Computed values

Crystal  Functional  Remark  Result
Al-rich antiphase boundary on (1 0 1) with displacement vector 1/2[1 -1 0] in L12 Al3Li  GGA-PBEsol  not checked against measurements  APBE at the chemical potential of elemental Al 0.123 J/m2
antiphase boundary on (0 0 1) with displacement vector 1/2[1 0 0] in fluorite PtAl2  RPBE  not checked against measurements  excess energy per unit area of the APB 0.458 J/m2
Ru-rich antiphase boundary formed on (1 0 0) between domains of CsCl-type RuAl displaced by 1/2[1 -1 1]  r2SCAN meta-GGA  not checked against measurements  APBE at the chemical potential of elemental Al 2.899 J/m2
Os-rich antiphase boundary formed on (1 0 0) between domains of CsCl-type OsAl displaced by 1/2[1 -1 1]  RPBE  not checked against measurements  APBE at the chemical potential of elemental Al 1.677 J/m2